Calculated properties

Compound; Symmetry; Functional; Bulk modulus K [GPa]
Ti7Ni3; P63mc; SevenNet-l3i5 (machine-learned potential); 122
monoclinic Ag2CdSiS3Se; Cm; MACE-MPA-0+D3(BJ) (machine-learned potential); 53
rhombohedral Cs5AuAs2; R-3m; PBEsol; 17
monoclinic Mg2CdZnO4; Cm; MACE-MPA-0 (machine-learned potential); 102
monoclinic CsRbAg6TeS3; Cm; r2SCAN; 13
rhombohedral NaAlSn2O6; R3; SevenNet-0 (machine-learned potential); 142
tetragonal TiAgAl2; I-4m2; MACE-MPA-0 (machine-learned potential); 109
FrRbK2Cl4; P2/m; PET-MAD-S 1.6 (machine-learned potential); 16